r2SCAN meta-GGA run on LaScW2N6(010) surface (C2/c) finished: E_surf = 1.2 J m-2